First-principles data

When a dilute Hg impurity in Zr8N5 [P-4m2, no. 115] is calculated with GGA-PBEsol, the enthalpy of solution of Hg substituting for Zr is 2.38 eV, the solution energy of Hg on the Zr site at saturation is 3.16 eV and the ΔV per Hg-for-Zr substitution is 1.8 Å³.